First-principles data

P at the Σ11(332)[1-10] STGB in bcc Mo, interstitial dopant, areal concentration 1.07×10¹⁸ m⁻² by PBEsol + Landauer transport (remark: the same calculation in r2SCAN missed its lab check on pure metals' clean boundaries; may not be converged) -> solute-induced increase in specific grain boundary resistance 0.011 fΩ m², resistance–area product (RA) 0.896 fΩ m², average electron reflection coefficient 52.8 %, Landauer conductance per unit cross-sectional area 0.5891 ×10¹⁵ S/m²
O segregants at the asymmetric 52.2° Σ75 (3 -4 0)/(2 -11 10) grain boundary in fcc Cu, lowest-energy configuration from the search, coverage 2.09 nm⁻² by LAK + Landauer transport (remark: the same calculation in r2SCAN missed its lab check on pure metals' clean boundaries; the solute changed the boundary's structure) -> solute-induced increase in specific grain boundary resistance 0.195 fΩ m², resistance–area product (RA) 0.397 fΩ m², average electron reflection coefficient 31.6 %, Landauer conductance per unit cross-sectional area 0.7974 ×10¹⁵ S/m²